We ran GGA-PBE on a (110)-oriented surface of orthorhombic Fe5PtNi4 in Pmmm, orthorhombic (film thickness 6.3 Å) and found that its average DOS within approximately ±0.2 eV of the Fermi level is 0.873 states/eV per atom, its spin polarization around the Fermi energy is -68.29 % and its maximum spin magnetic moment on a single atom is 2.918 Bohr magnetons. We ran r2SCAN meta-GGA on triclinic Hf2SiGeO8 in P-1, triclinic (remark: doubtful: it includes the strain energy of another functional's geometry) and found that its alloy formation enthalpy from the C2/m parent compounds Si3GeO8 and Hf3GeO8 is 68.98 meV/atom.